DFT results

[r2SCAN+rVV10] tetragonal TmOBr (001) in No. 129 (remark: 4f levels left out): semilocal electron affinity = 2.52 eV, semilocal ionisation energy = 7.31 eV